{"compound": "clean amorphous InGaZnO4 surface", "system": "band of the rock of CH3 bonded to Ga (2 modes per cell) at the reacting site after the step AlMe2* → AlMe* + Me* (earlier: AlMe3 monomer dissociates at its bond to Me), 1.2 nm² per periodic cell", "method": "r2SCAN+rVV10", "remark": "such values missed their lab check in r2SCAN+rVV10; one small patch, and a learned potential made the glass; the product may have lower forms", "harmonic wave number of the lowest-energy mode in the band [cm⁻¹]": 749, "harmonic vibrational frequency of the band's highest mode [cm⁻¹]": 775}
{"compound": "baddeleyite-type HfO2", "system": "Zr(Hf)–S(O) complex, charge -1, spin 1/2, on the O site with 3 Hf at a mean 2.08 Å, about C1 symmetry, nucleus: Hf with 7 O at 2.05 to 2.27 Å, 3.16 Å from the atom with the most spin", "method": "DD-PBE0 on HSE06 geometries", "local spin population from Voronoi analysis [electrons]": 0.103}
{"compound": "hydroxylated hexagonal La2O3(0001), with 10.0 OH per nm²", "system": "surface O atom (bonded to 2 La, and to Si of the adsorbate; 0.1 Å above the adsorbate-free surface's top heavy atom) beside reacted SiCl4 (split into Cl3Si (on O) and Cl (on La)), coverage 0.83 per nm²", "method": "r2SCAN ΔSCF on r2SCAN+rVV10 geometries", "remark": "its lab check passed, but had no case like this; one of several forms of this termination; the surface is metastable, as it has a lower form; the substrate's O line converged slowly; other products may be lower", "ΔBE_initial(O 1s) vs. substrate peak [eV]": 1.12}
{"compound": "Ta", "space_group": "Im-3m", "system": "Rh(i) migration", "method": "RPBE on r2SCAN geometries", "remark": "the same calculation in r2SCAN missed its lab check", "highest saddle-point energy relative to the substitutional solute [eV]": 4.02}